DFT-LDA gives Na2Mn3VO8 [No. 166] (under an applied pressure of 2 GPa) a magnetic moment of 0.7 μB/atom.

BLYP gives AlV3O6 [No. 146] (uniaxially strained by +2.4% along [0001]) a magnetic moment of 0.6 μB/atom.